Computed values

r2SCANh run on La7InAl7ZrO24 (space group Cm) finished: calculated electronic band gap = 2.01 eV
r2SCAN+rVV10 run on ZnHfF₆ (space group R3̄, #148) finished: particle elongation (Gibbs–Wulff construction) = 1.09, flatness of the equilibrium crystal shape = 1, relative area of the most exposed facet family in the Wulff construction = 89 %, mean surface energy of the equilibrium morphology = 0.52 J m⁻², formation energy of a 5 nm nanoparticle = -3.466 eV/atom, sphericity of the Wulff shape = 0.84